At the rev-vdW-DF2 level, the band of the antisymmetric N-C stretch of CH3 bonded to N (mixed with the rock of CH3 bonded to N; the lower in wavenumber of 2 such; one mode per cell) at the reacting site before the step NMe2* + H* → HNMe2 (earlier: HNMe2 dissociates at a bond to H) on uncovered (111) face of iridium (simulation cell of 1.0 nm²) (remark: not checked against measurements) shows an IR intensity per cell from the dynamic dipole normal to the surface of 0.0 km/mol.
At the r2SCAN+rVV10 level, a free-standing (100) slab of polar orthorhombic (Pca21) Hf0.5Zr0.5O2 with 6 cation layers (polar axis c, Hf and Zr in alternate planes, 1×2 cell, bare, doped with 1 Ce for Hf per 51 Å² cell, dopants in the outermost cation layer at the face with the lower vacuum level before doping) (remark: not checked against measurements; the doped film is only metastable; includes a lasting rearrangement of the host) shows a mean change on doping in the bond vectors of cation layer 1, counted from the face with the higher vacuum level before doping of 0.01 Å, a mean change on doping in the bond vectors of cation layer 2, counted from the face with the higher vacuum level before doping of 0.01 Å, a mean change on doping in the bond vectors of cation layer 3, counted from the face with the higher vacuum level before doping of 0.01 Å, a mean change on doping in the bond vectors of cation layer 4, counted from the face with the higher vacuum level before doping of 0.04 Å, a mean change on doping in the bond vectors of cation layer 5, counted from the face with the higher vacuum level before doping of 0.20 Å and a mean change on doping in the bond vectors of cation layer 6, counted from the face with the higher vacuum level before doping of 0.57 Å.
According to r2SCAN+rVV10 on rescaled r2SCAN geometries, C(i) in VSi2 (vanadium silicide) [P6222] (C incorporated from CH4 with loss of H2, at its preferred site coordinated to 4 Si and 4 V) (remark: not checked against measurements) has a heat of solution without zero-point correction of 3.97 eV and a solution energy including r2SCAN zero-point energy of 3.40 eV.
At the r2SCAN+rVV10 level, single Cd atom on Se-deficient freestanding monolayer 1T-HfSe2, one Se atom removed from the top surface (binding site reached from above, in-plane periodic sheet, 47 atoms per cell excluding the adatom) shows a HOMO energy relative to the vacuum level on the atom's side of -4.78 eV and a LUMO energy relative to the vacuum level on the atom's side of -4.67 eV.
According to binary-encounter-Bethe (BEB) theory on G0W0 levels//ωB97X-D3(BJ), gaseous HfCp2(NH2)2 (name: diamidobis(cyclopentadienyl)hafnium) (remark: not checked against measurements) has a k_ion (Maxwellian electrons, k_BT = 2 eV) of 1.8e-15 m³/s, a k_ion (Maxwellian electrons, k_BT = 3 eV) of 1.1e-14 m³/s, a k_ion (Maxwellian electrons, k_BT = 5 eV) of 6e-14 m³/s and a k_ion (Maxwellian electrons, k_BT = 10 eV) of 2.7e-13 m³/s.
At the r2SCAN with a full core hole level, an O atom (of a hydroxyl; neighbours In at 2.10 Å (which has 5 O), Zn at 2.14 Å (4 O), Zn at 2.23 Å (4 O); H at 0.975 Å; 0.97 Å from the defect) at interstitial H (charge +1; as a hydroxyl; nearest metals Zn at 2.3 Å, Zn at 2.6 Å, In at 2.7 Å, Ga at 2.7 Å and Zn at 2.7 Å) in InGaZnO4 quenched into the amorphous state at 270 K ps⁻¹ (broadening width 1 eV, energies corrected to reproduce the experimental peak in ZnO) (remark: such values missed their lab check; a learned potential made the glass) shows an O K-edge absorption threshold (taken at a cross-section of 0.25 Mb) of 533.16 eV, a normalized first moment of the O K-edge XAS spectrum over 528–548 eV of 539.14 eV and an oxygen K-shell absorption peak energy E_p (only peak) of 537.9 eV.
At the HSE level, Mo(Hf) in monoclinic HfO2 [P21/c] (remark: less sure for a partly filled d or f shell; a charge may not be stable; the host's gap may be too narrow) shows a (−/4−) transition level above the valence band of 5.70 eV and a (−/4−) transition level below the conduction band of 0.02 eV.
According to ωB97M-V/SMD//B3LYP-D4, the aqueous oxidation of the Si-Si bond of SiH2F-SiH3 (a cluster model of silicon) by H2O2 with HCl (3 further explicit waters, etchant at 1 mol/L, its parts already together, one-step oxidation) (remark: this method missed its lab check; the change with temperature is unreliable) has a largest free energy barrier at 80 °C measured from the reactants or any preceding minimum of 103.2 kJ mol⁻¹ and a log10 of the reaction rate per bond in 1/s from the Eyring equation at 80 °C with the preassociated etchant complex at 1 M of -2.4.
According to DD-r2SCAN, Ir(Al) in wurtzite AlN (total magnetic moment 1 μB for q = +1 and 2 μB for q = 0) has a configuration-coordinate difference ΔQ between the q = +1 and q = 0 equilibrium geometries of 1.40 amu^½ Å and a largest atom displacement on changing charge state, +1/0 of 0.12 Å.
At the r²SCAN level, In at the Σ5 (001) twist boundary in face-centred cubic Cu (Cu substitutional site, 1.1 Å off the boundary plane, 1 solute/0.64 nm²) (remark: this method missed its lab check) shows a ΔE_seg (bulk Cu substitutional reference, negative = exothermic segregation) of -0.44 eV.
At the rev-vdW-DF2 level, BH3(ads) → BH2(ads) + H(ads) on acetylacetonate-covered Mo(321) (1.8 ligands/nm²) (1.67 nm² cell, acac: acetylacetonate) (remark: this method missed its lab check on clean surfaces' barriers; the layer has a lower arrangement that the search missed; the clean surface's cell may differ in width) shows an E_TS(covered) − E_TS(clean), both relative to the gas phase of -0.13 eV.
According to HSE06 ΔSCF on r2SCAN geometries, an In atom (neighbours O at 2.13, 2.13, 2.18, 2.26, 2.32 and 2.32 Å; nearest metal In at 3.17 Å; 3.32 Å from the defect) at an O vacancy (charge +2; the missing O was bonded to 4 In; nearest metals In at 2.1 Å, In at 2.3 Å, In at 2.6 Å, In at 2.7 Å and In at 3.3 Å) in amorphous In2O3 (remark: not checked against measurements; a learned potential made the glass; without the cell's charged background, about 0.2 eV higher per unit of positive charge) has an In 3d BE shift vs. mean In BE of the defect-free film of 0.39 eV.
According to LAK on r2SCAN geometries, an In atom (bonded to 5 O; 3.02 Å from the defect) at interstitial H (charge +1; as a hydroxyl; nearest metals Ga at 2.7 Å, In at 2.7 Å, In at 2.8 Å, In at 2.9 Å and In at 3.0 Å) in amorphous In-Ga-Zn oxide (In:Ga:Zn = 4:1:1) (remark: such values missed their lab check, which had only other elements; a learned potential made the glass; includes a lasting rearrangement of the glass) has a ¹¹⁵In quadrupolar coupling constant C_Q of 221 MHz.
According to rev-vdW-DF2//r2SCAN+rVV10, the ligand transfer F* + SOCl2 → Cl* + SOFCl, which hands Cl to a top Mg atom (originally bonded to 5 F) on MgF2(110) slab (cell area 1.58 nm²) (remark: r2SCAN+rVV10 missed its lab check on barriers; a lower path may exist; the product has a lower form) has an overall energy barrier, desorption included (largest energy rise from any state to any later state) of 2.12 eV.
According to r²SCAN, an O atom (bonded to 3 Ga; 2.56 Å from the defect) at an O vacancy holding one H (charge +1; as H on metal; the missing O was bonded to 2 Ga and 1 Zn; nearest metals Zn at 1.6 Å, Ga at 1.7 Å, Ga at 3.1 Å, Ga at 3.1 Å and Ga at 3.3 Å) in a-In–Ga–Zn–O with cation ratio In:Ga:Zn = 1:4:1 (remark: not checked against measurements; a learned potential made the glass; without the cell's charged background, about 0.2 eV higher per unit of positive charge; with the core hole its sign may differ) has an initial-state oxygen 1s core-electron binding energy minus its mean value in the film without defects of 0.38 eV and an O 1s binding energy shift without final-state effects, relative to the same atom in the absence of the defect of -0.44 eV.
At the PBEsol on r2SCAN+rVV10 geometries level, a shorted capacitor of polar (Pca21) Hf0.5Zr0.5O2 (001) on Ti-ended TiN(111) and under W(110) (8 cation planes thick, ordered alloy, rock-salt TiN and bcc W strained to fit the film, abrupt single-domain model, polarization counted from cubic fluorite, polarized away from the top interface) (remark: not checked against measurements; the film became distorted at an interface) shows an out-of-plane E-field in the film (negative if depolarizing) of -5.0 MV/cm.
According to r2SCAN+rVV10, a gain peak (mostly the O-H stretch of OH bonded to three Mg) in the infrared difference spectrum (after less before, reacting groups only, field normal to the surface, 20 cm-1 line width) of the step O-H* + Hf(NMe2)4 → O-Hf(NMe2)3* + HNMe2 on hydroxylated MgO(111) at a bridging-OH coverage of 13.1 per nm² (simulation cell of 0.9 nm²) (remark: such values missed their lab check in r2SCAN+rVV10; the product may have lower forms) has a harmonic wavenumber of 3866 cm-1.
According to LAK on r2SCAN geometries, an In atom (with a share of the trapped electrons; neighbours O at 2.08, 2.23, 2.41 and 2.45 Å; nearest metal Ga at 2.70 Å; 1.87 Å from the defect) at an O vacancy (charge 0; the missing O was bonded to 1 In and 2 Ga; nearest metals Ga at 1.5 Å, In at 1.9 Å, Ga at 2.4 Å, In at 3.2 Å and Ga at 3.6 Å) in non-crystalline In-Ga oxide of metal composition In:Ga = 1:2 (remark: such values missed their lab check, which had only other elements; a learned potential made the glass) has a ¹¹⁵In quadrupolar coupling constant C_Q of -371 MHz and a η_Q of 0.36.
At the ωB97X-D3(BJ) level, the reactant complex of the gas-phase ligand exchange Ru(acac)3 + BH3 → RuH(acac)2 + BH2OC(CH3)(CHC(CH3)(O)) (doublet; acac: acetylacetonate) shows a B–O separation for the bond created by the reaction of 1.64 Å and a MBO of the B–O bond that forms in the reaction of 0.47.
At the harmonic transition-state theory on optB88-vdW//rev-vdW-DF2 level, the dissociation of SiCl2F* into SiClF* and Cl* on the Si-terminated HfSi(210) surface (lattice parameters b < c < a) (remark: the same calculation in rev-vdW-DF2 missed its lab check on barriers) shows a log10 of the forward rate constant in s⁻¹ at 200 °C of 12.0, a log10 of the forward rate constant in s⁻¹ at 300 °C of 12.2, a log10 of the forward rate constant in s⁻¹ at 400 °C of 12.3 and a common logarithm of the rate constant of the back reaction in s⁻¹ per site, at 300 °C and unit coverages of 11.0.
At the LAK on r2SCAN geometries level, an In atom (bonded to 5 O; 3.48 Å from the defect) at interstitial H (charge -1; as a hydroxyl; nearest metals Zn at 2.3 Å, Zn at 2.6 Å, In at 2.7 Å, In at 2.9 Å and In at 2.9 Å) in a-In–Ga–Zn–O with cation ratio In:Ga:Zn = 5:1:6 (remark: such values missed their lab check, which had only other elements; a learned potential made the glass; it may ionize in a larger cell; metals trap two of the electrons, and in HSE06 such forms are almost never as stable as charge +1; includes a lasting rearrangement of the glass) shows a ¹¹⁵In quadrupolar coupling constant C_Q of 194 MHz.
At the r²SCAN level, an O atom (bonded to 2 In and 1 Ga; 2.91 Å from the defect) at interstitial H (charge -1; as H on metal; nearest metals In at 1.8 Å, In at 2.0 Å, Ga at 3.1 Å, Ga at 3.5 Å and Ga at 3.7 Å) in amorphous In-Ga oxide (In:Ga = 1:1) (remark: not checked against measurements; a learned potential made the glass; usually not the lowest form at this charge; without the cell's charged background, about 0.2 eV higher per unit of positive charge; with the core hole its sign may differ) shows an initial-state oxygen 1s core-electron binding energy minus its mean value in the film without defects of -0.32 eV and an O 1s binding energy shift without final-state effects, relative to the same atom in the absence of the defect of -0.12 eV.
At the CCSD(T)//ωB97X-D3(BJ) level, the SnF4⁻ + H2O channel of dissociative attachment to SnF4(OH2) in the gas phase (remark: not checked against measurements) shows a 0 K thermochemical threshold energy of -1.64 eV.
According to optB88-vdW//rev-vdW-DF2, CHCCHO adsorbed on Rh(100) (remark: the same calculation in rev-vdW-DF2 missed its lab check) has a chemisorption or physisorption energy (negative if bound) of -3.88 eV and an E_f [CH4(g)/H2O(g)/H2(g) reference] of 2.90 eV.
At the r2SCAN + T-matrix and Boltzmann transport level, La(Al) in B3 AlSb (charge-neutral defect, La relaxed from the lattice site to an interstitial-like position next to a vacancy) (remark: this method missed its lab check; rough, as an atom is too loosely held to be harmonic) shows a k_L (300 K, defect conc. 1e17 cm⁻³) of 62.1 W m-1 K-1, a κ_L at 300 K with 1 × 10¹⁸ defects/cm³ of 57.3 W m-1 K-1, a phonon thermal conductivity at 300 K and a defect density of 1 × 10¹⁹ cm⁻³ of 37.9 W m-1 K-1, a k_ph (300 K, defect conc. 1e20 cm⁻³) of 13.5 W m-1 K-1 and a lattice thermal conductivity (LTC) with 1 × 10^21 defects/cm^3 at T = 300 K of 4.46 W m-1 K-1.
At the GGA-PBEsol level, rock-salt MgO with 1 Hf on Mg sites and 1 Mg vacancy in a 16-formula-unit supercell (minimum-energy arrangement found, unstressed, SG I4/mmm, axes of the pseudocubic cell labeled a ≤ b ≤ c, single domain, T = 0 K, fixed strain) (remark: not checked against measurements; r2SCAN+rVV10 misses the rise in permittivity seen in real (Be,Mg)O films) shows a large-signal permittivity along c over ±1 MV/cm of 12.0, an induced dipole moment per unit volume along c in a 1 MV/cm field of 0.98 μC/cm² and an ESD at 1 MV/cm along c of 0.49 J/cm³.
At the LAK on r2SCAN+rVV10 geometries level, 2H-WSe2 (P63/mmc) with Sb on 2.08% of the Se sites (6.7×10²⁰ cm⁻³) (bulk layered crystal, periodic array of neutral dopants, at the undoped r2SCAN+rVV10 lattice, no spin-orbit coupling) (remark: the same calculation in HSE06 missed its lab check) shows a theoretical E_g(charged) − E_g(neutral) for the undoped host with as many holes in jellium of 0.001 eV.
According to r2SCAN on r2SCAN+rVV10 geometries, an I atom (bonded to Al; accepting 2 H bonds from O; one of 3 alike) of intact adsorbed AlI3 on hydroxylated α-Al2O3 (0001) facet with bridge-bonded OH at a surface concentration of 15.3/nm² (θ = 0.73 nm⁻²) has a Bader effective charge of iodine in the ground state of -0.72 e, a Bader charge of I with the core hole (hole charge included) of 0.03 e, a Bader electron gain ΔN of the adsorbate in response to core ionization (overestimates the transferred charge) of 0.16 and an initial-state ΔBE(I 3d5/2) range across like atoms (max − min) of 0.09 eV.
At the LAK on r2SCAN geometries level, an In atom (neighbours O at 2.11, 2.12, 2.13, 2.14 and 2.21 Å; nearest metal In at 3.09 Å; 5.58 Å from the defect) at an O vacancy holding one H (charge 0; as H on metal; the missing O was bonded to 1 Ga and 2 Zn; nearest metals Zn at 1.6 Å, Zn at 2.0 Å, Ga at 2.3 Å, In at 3.1 Å and Ga at 3.4 Å) in amorphous In-Ga-Zn oxide (In:Ga:Zn = 5:1:3) (remark: not checked against measurements; a learned potential made the glass; it may ionize in a larger cell; the isotropic part lacks core polarization; this form is never the stable one in HSE06) shows a ¹¹⁵In hyperfine tensor average (A_xx + A_yy + A_zz)/3 of 263 MHz, a ¹¹⁵In A-tensor principal value (smallest by absolute value) of 237 MHz, a middle eigenvalue of the In-115 hyperfine matrix (ordered by magnitude) of 240 MHz and a largest-magnitude eigenvalue of the In-115 hyperfine matrix of 313 MHz.
According to r2SCAN+rVV10//rev-vdW-DF2, surface decomposition of SiFN(CH3)2* to SiN(CH3)2* + F* on the Si termination of Mo5Si3(110) (remark: the same calculation in rev-vdW-DF2 missed its lab check) has a barrier height from the adsorbed reactant to the transition state of 0.78 eV.
According to ωB97X-D3(BJ), gaseous ScCl2(OtBu)⁺ (doublet, cation of: (tert-butoxo)dichloroscandium) has a ZPVE of 3.440 eV.
At the r2SCAN on r2SCAN+rVV10 geometries level, a surface N atom (bonded to H and Ta; 1.7 Å above the adsorbate-free surface's top heavy atom) beside reacted H2Se (split into HSe (on Ta) and H (on N)) on clean cubic TaN(100) in a distorted geometry (θ = 0.65 nm⁻²) (remark: the thin slab distorts; the surface is metastable, as it has a lower form; other products may be lower) shows a Bader effective charge of nitrogen in the ground state of -1.29 e and a Bader charge of N with the core hole (hole charge included) of -1.21 e.